Computed values

Formula	Symmetry	Case	Method	Wire-grid ER (310 nm) [dB]	Wire-grid pass-axis transmission (310 nm) [%]
O₃Ta₂Ti	P4/mmm, No. 123	gap: HSE06, wavelength: 310, period: 100, width: 30, height: 150	Meep, on r2SCAN+U	20.4	56